P-3m1 HfS2(0001) on P63/m Ca5P3O12F(0001) | r2SCAN+rVV10 | W_sep: 0.308 J/m² | minimum atom–atom distance between film and substrate: 2.98 Å | interface dipole potential step ΔV: 0.161 eV
rhombohedral RbPrSe2 (10-14)/tetragonal CuGaS2 (101) interface | r2SCAN+rVV10 | W_sep: 0.648 J/m² | minimum atom–atom distance between film and substrate: 2.33 Å | interface dipole potential step ΔV: -1.27 eV
cubic LiF (100)/cubic AlSb (100) interface | r2SCAN+rVV10 | W_sep: 0.386 J/m² | minimum atom–atom distance between film and substrate: 1.86 Å | interface dipole potential step ΔV: -2.56 eV
cubic Al (100)/monoclinic NdB3O6 (10-1) interface | r2SCAN+rVV10 (remark: this method failed a lab check: work of separation) | W_sep: 0.368 J/m²